First-principles data

In at the Σ13 (31-40)[0001] symmetric tilt grain boundary in hcp Ru, substituting for Ru 0.6 Å from the boundary plane, one solute atom per 0.83 nm² by r2SCAN (remark: this method missed its lab check) -> segregation energy from a substitutional site in bulk Ru (negative if bound) -0.47 eV